Simulation summary

[r²SCAN+rVV10] tetragonal NbKFr2Te4 in I-42m, tetragonal: Bader volume averaged over Fr sites = 44.8 Å^3, Bader volume averaged over K sites = 25.1 Å^3, Bader volume averaged over Nb sites = 18.6 Å^3, Bader volume averaged over Te sites = 57.2 Å^3
[r²SCAN] monoclinic In3Rh2Mg4 in C2/m, monoclinic: mean atomic volume = 19.6 Å³ per atom
[r²SCAN+rVV10] monoclinic Pu2CrNa3Te6 in C2/m, monoclinic: Bader volume averaged over Na sites = 10.2 Å^3, Bader volume averaged over Cr sites = 13.2 Å^3, Bader volume averaged over Pu sites = 23.1 Å^3, Bader volume averaged over Te sites = 45.7 Å^3
[r²SCAN] monoclinic double perovskite NbSmSr2O6: bulk modulus = 143 GPa